First-principles data

Within PET-OMat-S (machine-learned potential), V3WIr4 (Imm2, no. 44) is found to have a compression modulus of 275 GPa.
Within PET-MAD-S 1.6 (machine-learned potential), Ca4TeSF4 (Cmmm, no. 65) is found to have a compression modulus of 63 GPa.
LiRaAgAs2 (F222, no. 22) was studied in r2SCAN, where its compression modulus equals 51 GPa.
Sb2Te3Se2 (Cm, no. 8) was studied in rev-vdW-DF2, where its compression modulus equals 14 GPa.
Within PBEsol, SrCaCu2P2 (P-3m1) is found to have a compression modulus of 78 GPa.
Within PBEsol, ordered Mn3Si0.75Ge0.25 (Pm-3m, no. 221) (remark: doubtful) is found to have a compression modulus of 222 GPa.
CdHgZn6Se8 (Cm, no. 8) was studied in Stillinger-Weber (force field), where its compression modulus equals 62 GPa.
LiSnAs (R-3m, no. 166) was studied in vdW-DF-cx, where its compression modulus equals 44 GPa.
Within PBEsol, Co2ZrSi2 (I4/mmm, no. 139) is found to have a compression modulus of 200 GPa.
Sc2Au4ZnGa (R-3m, no. 166) was studied in PET-OMat-S (machine-learned potential), where its compression modulus equals 106 GPa.
Within PET-OMat-S (machine-learned potential), SrCaCuN (Cmcm, no. 63) is found to have a compression modulus of 43 GPa.
Zr4Ag3AuZn8 (Imm2, no. 44) was studied in PET-OMAD-S (machine-learned potential), where its compression modulus equals 112 GPa.
Within PBEsol, CaHgO2 (C2/m, no. 12) is found to have a compression modulus of 75 GPa.
Fe3Co2Pt4Ni (Pmm2, no. 25) was studied in PBEsol, where its compression modulus equals 234 GPa.
Within PET-OMat-S (machine-learned potential), CoNiPtSi3 (Pm) is found to have a compression modulus of 185 GPa.
Within PBEsol, Mn2CoAl (P4mm, no. 99) (remark: doubtful) is found to have a compression modulus of 192 GPa.
Within Stillinger-Weber (force field), Cd3HgSe3S (Amm2, no. 38) is found to have a compression modulus of 56 GPa.
Within PET-OMAD-S (machine-learned potential), TiNbMo (P3m1, no. 156) is found to have a compression modulus of 162 GPa.
Within MACE-MPA-0 (machine-learned potential), Co2PdNi2 (I4/mmm) is found to have a compression modulus of 199 GPa.
Within PBEsol, Fe7Pt6Pd (P4/mmm, no. 123) is found to have a compression modulus of 225 GPa.
Fe2Ir (C2/m, no. 12) was studied in PBEsol (remark: doubtful: it relaxed to a cell whose proportions differ from the given one's by over 8%), where its compression modulus equals 188 GPa.
Experimentally, CaSiO3 (Pm-3m) has a bulk modulus of 246 GPa (perovskite, 298 K, extrapolated to zero pressure (unquenchable phase), K0' fixed at 4, XRD compression). cubic CaSiO3 perovskite (Pm-3m, no. 221) was studied in LDA, where its compression modulus equals 250 GPa.
Within optPBE-vdW, Sr2PbSnO (P4/mmm) is found to have a compression modulus of 47 GPa.
CaPd2Zn2 (I4/mmm) was studied in PET-OMat-S (machine-learned potential), where its compression modulus equals 73 GPa.